Simulation summary

1. L12 Pt$_{3}$In (No. 221), (311) surface, 7.2 Å slab: DFT (r2SCAN) mean density of states in a window of roughly ±0.2 eV centred on E$_{F}$ 0.760 states/eV per atom